DFT results

At the rev-vdW-DF2 level, the elementary step CHCC* + * → CCC* + H* on Ru(10-15) shows a C-H bond length in the transition state (breaking bond) of 1.57 Å, an absolute value of the transition-state imaginary frequency, frozen slab of 831 cm⁻¹, a q_Bader(ads) at the TS of -1.10 e and a ZPE(TS) − ZPE(reactant state) of -0.15 eV.
According to rev-vdW-DF2, cyclo[C(CH2)CHCHCHCHCH]_ads → cyclo[C(CH)CHCHCHCHCH]_ads + H_ads at the molybdenum (110) surface has a C-H bond length in the transition state (breaking bond) of 1.72 Å, an absolute value of the transition-state imaginary frequency, frozen slab of 997 cm⁻¹, a q_Bader(ads) at the TS of -1.61 e and a ZPE(TS) − ZPE(reactant state) of -0.18 eV.
According to rev-vdW-DF2, the reaction CH4* → CH3* + H* on Rh(111) precovered with 6.0 CH3 per nm² (1.01 nm² cell) (remark: the search may have missed a lower arrangement of the layer) has a C-H bond length in the transition state (breaking bond) of 1.51 Å, an absolute value of the transition-state imaginary frequency, frozen slab of 897 cm⁻¹, a q_Bader(ads) at the TS of -0.05 e and a ZPE(TS) − ZPE(reactant state) of -0.12 eV.
According to rev-vdW-DF2, the elementary step CH3CH2CH2CH2* + * → CH3CH2CHCH2* + H* on Ir(211) has a C-H bond length in the transition state (breaking bond) of 1.39 Å, an absolute value of the transition-state imaginary frequency, frozen slab of 487 cm⁻¹, a q_Bader(ads) at the TS of -0.01 e and a ZPE(TS) − ZPE(reactant state) of -0.12 eV.
At the rev-vdW-DF2 level, the reaction Cu(acac)* → Cu(CH3C(O)CHC(CH2)O)* + H* on Al-terminated θ-CuAl2(001) (acac: acetylacetonate) (remark: the surface itself rearranges) shows a C-H bond length in the transition state (breaking bond) of 1.61 Å, an absolute value of the transition-state imaginary frequency, frozen slab of 882 cm⁻¹, a q_Bader(ads) at the TS of -2.55 e and a ZPE(TS) − ZPE(reactant state) of -0.17 eV.